DFT results

[r2SCAN] tetragonal Cs2AgInCl4F2 in I4/mmm, tetragonal (remark: doubtful: the cell and its end members may not have kept one structure): enthalpy of mixing ΔH_mix from the Fm-3m end members Cs2AgInCl6 and Cs2AgInF6 = 30.56 meV/atom